Simulation summary

Formula; Case; Theory; Remark; Impurity segregation energy with respect to the substitutional position in bulk Al (negative = attractive) [eV]
Ti dopant at the fcc-Al Σ19[1-10](331) STGB; solute on the Al site 3.9 Å away from the interface plane, boundary area of 0.87 nm² per solute atom; DFT (r2SCAN); "this method missed its lab check; may depend on the cell's size"; 0.19